Simulation summary

We ran r2SCAN meta-GGA on a Zn atom (bonded to 4 O; to 5 O without the defect; 2.31 Å from the defect) at interstitial H (charge -1; as a hydroxyl; nearest metals Zn at 2.3 Å, Zn at 2.4 Å, In at 2.7 Å, In at 2.7 Å and In at 3.1 Å) in amorphous multicomponent oxide with In, Ga and Zn cations in a mole ratio of 5:1:6 (remark: not checked against measurements; a learned potential made the glass; metals trap two of the electrons, and in HSE06 such forms are almost never as stable as charge +1; includes a lasting rearrangement of the glass; without the cell's charged background, about 0.2 eV higher per unit of positive charge; with the core hole its sign may differ) and found that its Zn 1s binding energy shift in the initial-state approximation, relative to the Zn mean in the pristine film is -0.19 eV and its initial-state zinc 1s core-electron binding energy minus that of the same atom without the defect is -0.10 eV.
We ran r2SCAN meta-GGA on a Zn atom (with a share of the trapped electrons; neighbours O at 1.95, 2.03 and 2.06 Å; nearest metal Ga at 2.42 Å; 1.85 Å from the defect) at an O vacancy (charge 0; the missing O was bonded to 1 In, 1 Ga and 2 Zn; nearest metals Ga at 1.8 Å, Zn at 1.9 Å, Zn at 2.4 Å, In at 2.5 Å and In at 3.4 Å) in amorphous multicomponent oxide with In, Ga and Zn cations in a mole ratio of 3:1:2 (remark: not checked against measurements; a learned potential made the glass; with the core hole its sign may differ) and found that its Zn 1s binding energy shift in the initial-state approximation, relative to the Zn mean in the pristine film is 0.76 eV and its initial-state zinc 1s core-electron binding energy minus that of the same atom without the defect is 0.40 eV.